Compound	Space group	Case	Functional	Remark	Result
CaCu2Zn3	P6/mmm	-	DFT (PBEsol)	-	N(E) within ~0.4 eV of EF 0.450 states/eV per atom
(1 1 0)-oriented ZnPt₂Fe surface	P4/mmm	7.8 Å slab	hybrid DFT (HSE06)	-	WF 4.74 eV
Cu₅Pd₅Y₂	Pmmm	-	r2SCAN+SOC	-	N(E) within ~0.4 eV of EF 0.311 states/eV per atom
Al3GaPAs2Sb	P1	-	hybrid DFT (HSE06)	-	mean interatomic distance between aluminum and its 4 nearest neighbouring atoms 2.488 Å
CaWO4	I41/amd	Nb substituting for W, 1 in 6	hybrid DFT (HSE06)	-	cell parameter a 7.402 Å; c 6.707 Å; average bond length at the dopant site (4 nearest neighbors) 1.835 Å; volumetric strain based on volume per atom 0.769 %
In₃Y₉N₂	P3̄m1	-	BEEF-vdW	-	N(E) within ~0.4 eV of EF 0.717 states/eV per atom
ordered Zr₀.₅Ti₀.₅N	P4mm	-	DFT (r2SCAN)	-	cell parameter a 3.138 Å; c 17.75 Å
Sn₄AuNi	P4/mmm	-	PET-OMat-S (machine-learned potential)	-	formation energy per atom -0.13 eV/atom
PbBiO2F	P21/m	(010) surface, 7.7 Å film	DFT (r2SCAN)	-	specific surface energy 0.30 J/m2
NbF₄	I4/mmm	2D slab, 3 monolayers	HSE06+D3(BJ)	-	calculated electronic band gap 0.00 eV
(0 0 1)-oriented Ti₃Sc surface	Cmcm	7.0 Å slab	MACE-MPA-0 (machine-learned potential)	-	specific surface energy 1.51 J/m2
ZrSSe	P3m1	As_Se (site 5 of 5), on 1 of 15 sublattice sites	HSE06+D3(BJ)	-	calculated ε(lowest unoccupied) − ε(highest occupied) 0.000 eV
Pt₅LuAs	P4/mmm	-	DFT (r2SCAN)	-	cell parameter a 4.056 Å; c 7.127 Å; ρ_calc 17.35 g/cm3; average nearest-neighbour interatomic distance 2.630 Å; mean interatomic distance between arsenic and its 8 nearest neighbouring atoms 2.534 Å
RhPt2Ga2	P-3m1	-	PET-OMat-S (machine-learned potential)	-	bulk modulus B0 164 GPa
Mg₃Si₂	P4/mbm	As_Si, on 1 of 16 sublattice sites	HSE12s	-	N(E) within ~0.4 eV of EF 0.271 states/eV per atom
LaAuZn2Ge	I4mm	-	DFT (r2SCAN)	-	N(E) within ~0.4 eV of EF 0.362 states/eV per atom
AsP₃	R3	-	hybrid DFT (HSE06)	-	bulk modulus B0 43 GPa
(0 0 1)-oriented MgCa₂O₃ surface	Immm	9.8 Å slab	rigid-ion Morse (force field)	-	specific surface energy 1.51 J/m2
Cr₃Nb₂Si	P6₃/mmc	-	DFT (r2SCAN)	-	formation energy per atom -0.24 eV/atom
Tl₃AgNa₂S₆	C2/m	-	PET-MAD-S 1.6 (machine-learned potential)	-	highest zone-center phonon frequency of the computed cell 265.9 cm^-1
α-TiCl₃	-	2D slab, layer count 1	rev-vdW-DF2	-	magnetic moment per atom 0.25 μ_B/atom
Hg2ZnSTe2	I-4m2	Sb substituting for S, 1 in 5	DFT (r2SCAN)	-	ΔE_sub 1.04 eV
(1 1 0)-oriented NbCaO₄ surface	P1̄	3.7 Å slab	DFT (r2SCAN)	-	specific surface energy 0.60 J/m2
ordered W₀.₅Mo₀.₅S₁.₂₅Te₀.₇₅	P3m1	V_W⁰ (next to 3 S and 3 Te), vs. pure elements, 48 atoms/cell	DFT (LDA)	doubtful: it includes the strain energy of another functional's geometry	E_form 3.41 eV
CrNb₃	Fm3̄m	V_Nb⁰ (next to 4 Cr and 4 Nb), 32-atom simulation cell, Nb-rich chemical potentials	DFT (LDA)	doubtful: it includes the strain energy of another functional's geometry	E_form 3.78 eV
Ge₃C	Imm2	-	AM05	doubtful: it includes the strain energy of another functional's geometry	formation energy per atom 0.46 eV/atom
Mn2IrCo2AuAl2	P-4m2	-	DFT (r2SCAN)	-	volume per atom 13.4 Å³/atom
Ba2Au5Ag5	Pmmm	neutral Ba vacancy (next to 12 Ag and 6 Au), 24-atom cell	optB86b-vdW	-	N(E) within ~0.4 eV of EF 0.323 states/eV per atom
IrSc₂Mg	-	(110) surface slab, approximately 9 Å thick, indexed in the unit cell of the ordered structure	optB86b-vdW	-	WF 3.72 eV
ordered Mg₀.₂Zn₀.₈Se₀.₈Te₀.₁S₀.₁	C2	-	PET-OMAD-S (machine-learned potential)	-	formation energy per atom -0.75 eV/atom
Ba4MgZnBi4	I222	-	DFT (r2SCAN)	-	formation energy per atom -0.98 eV/atom
NbCrN	P4/nmm	-	PBEsol+DMFT	-	largest persistent d-electron local moment in the paramagnet 0.087 Bohr magnetons; instantaneous d-shell moment (maximum over sites) 1.915 Bohr magnetons